DFT results

Q: What does r2SCAN's bands with HSE06's correction to the gap (without spin-orbit coupling) give for platinum(II) iodide (PtI2) [P21/c] (temperature: 300, doping: 18)?
A: The calculated band gap of the bands used, negative for an overlap is 1.54 eV.